single Si vacancy at the Si-terminated (10-11) surface of C40 NbSi2, lowest-energy surface reconstruction found within the (1×1) cell by r2SCAN (remark: this method missed its lab check on pure metals' adatoms; its lowest form is 2 × Si vacancy plus Si adatom; a lower path may exist; this form of the face wouldn't be stable in equilibrium) -> hopping barrier across [010] measured from the deepest metastable state on the hop path 1.10 eV, E_saddle (⊥ [010], relative to the unreconstructed defect) 1.12 eV